First-principles data

LDA against the same structure gives RhTe (space group P63/mmc) (compare: structure) a ΔE (LDA) relative to the lower-lying structure reported for this attempt of 55 meV atom⁻¹.

LDA against the same structure predicts that YPd2In (space group Fm-3m) (compare: structure) has a ΔE (LDA) relative to the lower-lying structure reported for this attempt of 7 meV atom⁻¹.

LDA against the same structure gives CaRh$_{2}$P$_{2}$ (space group I4/mmm) (compare: structure) a ΔE (LDA) relative to the lower-lying structure reported for this attempt of -22 meV atom⁻¹.